DFT results

Ni2Cl3Br (C2/m), +3% biaxial strain in the (001) plane by rev-vdW-DF2 → volume per atom 21.3 Å3/atom